{"formula": "K3Ni2F7", "sg": "I4/mmm", "case": "neutral vacant F site (site 2 of 3), supercell size: 24 atoms", "xc": "PBEsol", "remark": "not the ground state", "net spin moment of the cell [μB]": 7, "largest spin moment on one atom [μB]": 1.628}
{"formula": "alpha-Si3N4", "sg": "P31c", "case": "Re substituting for Si (site 1 of 2), 1 in 12", "xc": "r2SCAN+D3(BJ)-ATM", "remark": "doubtful: it includes the strain energy of another functional's geometry", "substitution energy [eV]": 5.9}
{"formula": "Ru2Ni3Al3Si2", "sg": "Amm2", "xc": "MACE-MPA-0 (machine-learned potential)", "remark": "doubtful: the cell and its end members may not have kept one structure", "energy of mixing from Ru2Ni3Al5 and Ru2Ni3Si5 in the Cmmm structure [meV/atom]": -57.60}
{"formula": "Zr2Pd2Cu2GaAl", "sg": "P-4m2", "case": "neutral Pd-on-Ga antisite defect, supercell size: 32 atoms", "xc": "r²SCAN", "density of states within about 0.4 eV of the Fermi level [states/eV per atom]": 0.473}
{"formula": "CoAu3Cu2Sn6", "sg": "C2/m", "case": "(100) surface, 13.0 Å film", "xc": "r²SCAN", "work function [eV]": 4.7}
{"formula": "HfVS2Se2", "sg": "Pm", "xc": "rVV10", "volume [Å³/atom]": 22}
{"formula": "Y3AsS2(11-20) slab", "sg": "P-3m1", "case": "film thickness 7.9 Å", "xc": "HSE06", "density of states within about 0.2 eV of the Fermi level [states/eV per atom]": 0.427}
{"formula": "TlCdF2Cl", "sg": "P4mm", "xc": "LDA", "bulk modulus [GPa]": 48}
{"formula": "PdNi7GeSi7", "sg": "Pm", "case": "neutral vacant Si site (site 4 of 7), 32-atom cell, chemical potentials of the pure elements", "xc": "PBEsol", "defect formation energy [eV]": 1.9}
{"formula": "CuBC4N4", "sg": "P-43m", "case": "Bi-on-C substitution, 1/16 substitution", "xc": "SevenNet-0 (machine-learned potential)", "substitution energy [eV]": 3.8}
{"formula": "CoIrAl2O8", "sg": "Immm", "xc": "MACE-MPA-0 (machine-learned potential)", "bulk modulus [GPa]": 150}
{"formula": "Fe7Pt3Ni2", "sg": "P2/m", "case": "neutral O in an interstitial position, 24-atom cell, chemical potentials of the pure elements", "xc": "WC", "remark": "doubtful: it includes the strain energy of another functional's geometry", "defect formation energy [eV]": -1.7}
{"formula": "Y8Sb3Te4S", "sg": "R-3m", "case": "W-on-Sb substitution, 1/6 substitution", "xc": "r²SCAN", "density of states within about 0.4 eV of the Fermi level [states/eV per atom]": 0.454}
{"formula": "Nb3Al2(100) slab", "sg": "P4/mbm", "case": "film thickness 13.9 Å", "xc": "r2SCAN+SOC", "calculated band gap [eV]": 0.0}
{"formula": "Co3Cu3Al8", "sg": "P-1", "xc": "SOGGA11", "density of states within about 0.4 eV of the Fermi level [states/eV per atom]": 0.385}
{"formula": "Mg4AlTaO8", "sg": "F-43m", "case": "Mo-on-Ta substitution, 1/4 substitution", "xc": "PBEsol", "net spin moment of the cell [μB]": 1, "largest spin moment on one atom [μB]": 0.520}